formula	space group	theory	inverse screening length μ [Å⁻¹]
silicon nitride imide (Si2N3H)	P6_3/m	a fit to the RPA's screening (on r²SCAN's bands)	1.31
magnesium metagermanate (MgGeO3)	C2/m	a fit to the RPA's screening (on r²SCAN's bands)	1.44
LaMoN3	P31c	a fit to the RPA's screening (on r²SCAN's bands)	1.41
aluminum thiophosphate (AlPS4)	P-42c	a fit to the RPA's screening (on r²SCAN's bands)	1.22
niobium oxyphosphate (NbPO5)	C2/c	a fit to the RPA's screening (on r²SCAN's bands)	1.40
BaTe2O7	C2/c	a fit to the RPA's screening (on r²SCAN's bands)	1.41
calcium nitride (Ca3N2)	C2/m	a fit to the RPA's screening (on r²SCAN's bands)	1.31
AlPO4	I41/amd	a fit to the RPA's screening (on r²SCAN's bands)	1.54